Na2MgMn3O8 (R-3m) / PET-OMat-S (machine-learned potential) / volume per atom: 11.4 Å^3/atom